First-principles data

With r2SCAN+rVV10, we obtain for monoclinic SrLaHg2As3 [P2_1/m] a volume per atom of 26.8 Å³/atom.